{"compound": "rock-salt InN", "space_group": "Fm-3m", "system": "(001) surface, 9.3 Å film", "method": "PET-OMAD-S (machine-learned potential)", "specific surface energy [J/m2]": 0.84}
{"compound": "rutile-type SiO2(110) surface", "system": "5.9 Å thick film", "method": "PET-OMat-S+D3(BJ) (machine-learned potential)", "specific surface energy [J/m2]": 1.28, "observed": "SiO2 (phase not stated): mean surface energy = 0.307 J/m² (silica)"}
{"compound": "CuAgBr2", "space_group": "R3m", "system": "(11-20) surface, 6.1 Å film", "method": "PET-OMat-S (machine-learned potential)", "specific surface energy [J/m2]": 0.00}
{"compound": "GeSiO4", "space_group": "P21/c", "system": "(001) surface, 4.7 Å film", "method": "DFT (PBEsol)", "remark": "doubtful: it includes the strain energy of another functional's geometry", "specific surface energy [J/m2]": 1.02}
{"compound": "HgZnTe2", "space_group": "P3m1", "system": "(11-20) surface, 4.4 Å film", "method": "PBE+D3", "remark": "doubtful: it includes the strain energy of another functional's geometry", "specific surface energy [J/m2]": 0.26}
{"compound": "body-centered cubic Mo(311) surface", "system": "3.8 Å thick film", "method": "DFT (PBEsol)", "specific surface energy [J/m2]": 3.26, "observed": "Mo (Im-3m): mean surface energy = 2.6 J/m²"}
{"compound": "orthorhombic LiInF4(010) surface", "space_group": "Pbcn", "system": "11.7 Å thick film", "method": "DFT (PBEsol)", "specific surface energy [J/m2]": 0.58}
{"compound": "orthorhombic PdNiGe2(100) surface", "space_group": "Pmn21", "system": "7.0 Å thick film", "method": "DFT (PBE)", "remark": "doubtful: it includes the strain energy of another functional's geometry", "specific surface energy [J/m2]": 1.22}
{"compound": "orthorhombic SnGeN2(010) surface", "space_group": "Ima2", "system": "7.8 Å thick film", "method": "DFT (PBE)", "specific surface energy [J/m2]": 0.93}
{"compound": "tetragonal CoNiSi4(101) surface", "space_group": "P4/mmm", "system": "12.3 Å thick film", "method": "DFT (PBE)", "remark": "doubtful: it includes the strain energy of another functional's geometry", "specific surface energy [J/m2]": 1.31}
{"compound": "tetragonal TiMoN(110) surface", "space_group": "I41md", "system": "4.4 Å thick film", "method": "DFT (PBEsol)", "specific surface energy [J/m2]": 3.00}
{"compound": "orthorhombic W2MoSi6(001) surface", "space_group": "C222", "system": "13.2 Å thick film", "method": "r²SCAN+rVV10", "remark": "doubtful: it includes the strain energy of another functional's geometry", "specific surface energy [J/m2]": 2.38}
{"compound": "NaBi", "space_group": "P4/mmm", "system": "(110) surface, 9.6 Å film", "method": "r²SCAN+D4", "remark": "doubtful: it includes the strain energy of another functional's geometry", "specific surface energy [J/m2]": 0.32}
{"compound": "rhombohedral GaAlO3(0001) surface", "space_group": "R-3", "system": "13.4 Å thick film", "method": "DFT (PBE)", "specific surface energy [J/m2]": 0.92}
{"compound": "tetragonal KNi2Se2(100) surface", "space_group": "I4/mmm", "system": "3.9 Å thick film", "method": "PET-MAD-S 1.6 (machine-learned potential)", "specific surface energy [J/m2]": 0.33}
{"compound": "wurtzite AlN(10-10) surface", "space_group": "P63mc", "system": "8.1 Å thick film", "method": "DFT-LDA", "remark": "doubtful: it includes the strain energy of another functional's geometry", "specific surface energy [J/m2]": 2.39}